{"formula": "hydrogenated a-SiCN containing 39 atom % H (Si₃₆N₂₂C₂₈H₅₄ supercell)", "case": "reaction Si-H + H2 → Si-H + H2 of one molecule with one Si-H bond, at one 1.49 Å bond picked as typical, with the attacked Si bonded to 1 H, 1 N and 2 C, and the leaving H to 1 Si, with the molecule beside it, before it reacts", "xc": "r2SCAN+rVV10", "remark": "the glass is a bond-switching model", "separation between the Si under attack and the departing H [Å]": 1.49, "Si–H attack distance (target atom to the attacking atom of the molecule) [Å]": 3.40, "distance between the attacking H of the molecule and the transferred H [Å]": 0.75, "separation between the leaving and transferred hydrogen atoms [Å]": 2.30}
{"formula": "amorphous Si₄₄N₆₂H₂₆ (a model of SiN:H at 20 at.% H concentration)", "case": "reaction Si-H + HF → Si-F + H2 of one molecule with one Si-H bond, at one 1.49 Å bond picked as typical, with the attacked Si bonded to 1 H and 3 N, and the leaving H to 1 Si, with the molecule beside it, before it reacts", "xc": "r2SCAN+rVV10", "remark": "the glass is a bond-switching model", "separation between the Si under attack and the departing H [Å]": 1.49, "Si–F distance (attacked atom to the molecule's F) [Å]": 4.15, "F(molecule)–H(transferred) distance [Å]": 0.98, "separation between the leaving and transferred hydrogen atoms [Å]": 4.70}
{"formula": "silicon-rich a-SiN:H ([H] = 13 at.%, cell composition Si₅₂N₅₆H₁₆)", "case": "reaction Si-H + HF → Si-F + H2 of one molecule with one Si-H bond, at one 1.49 Å bond picked for a low product, with the attacked Si bonded to 1 H and 3 N, and the leaving H to 1 Si, with the molecule beside it, before it reacts", "xc": "r2SCAN+rVV10", "remark": "the glass is a bond-switching model", "separation between the Si under attack and the departing H [Å]": 1.47, "Si–F distance (attacked atom to the molecule's F) [Å]": 3.20, "F(molecule)–H(transferred) distance [Å]": 1.01, "separation between the leaving and transferred hydrogen atoms [Å]": 2.83}
{"formula": "hydrogenated amorphous SiC with 42 atomic percent hydrogen (simulated as Si₄₀C₄₄H₆₀)", "case": "reaction Si-H + H2O → Si-OH + H2 of one molecule with one Si-H bond, at one 1.48 Å bond picked as typical, with the attacked Si bonded to H at 1.48, C at 1.92, C at 1.93 and C at 2.03 Å, and the leaving H to 1 Si, with the molecule beside it, before it reacts", "xc": "r2SCAN+rVV10", "remark": "the glass is a bond-switching model", "separation between the Si under attack and the departing H [Å]": 1.48, "Si–O distance (attacked atom to the molecule's O) [Å]": 4.99, "O(molecule)–H(transferred) distance [Å]": 0.97, "separation between the leaving and transferred hydrogen atoms [Å]": 3.24}
{"formula": "hydrogenated amorphous silicon carbonitride (SiCN:H) with 21% H (modelled as Si46N32C26H28)", "case": "reaction Si-H + NH3 → Si-NH2 + H2 of one molecule with one Si-H bond, at one 1.49 Å bond picked for a low transition state, with the attacked Si bonded to 1 H and 3 N, and the leaving H to 1 Si, with the molecule beside it, before it reacts", "xc": "r2SCAN+rVV10", "remark": "the glass is a bond-switching model", "separation between the Si under attack and the departing H [Å]": 1.49, "Si–N distance (attacked atom to the molecule's N) [Å]": 3.98, "N(molecule)–H(transferred) distance [Å]": 1.02, "separation between the leaving and transferred hydrogen atoms [Å]": 4.13}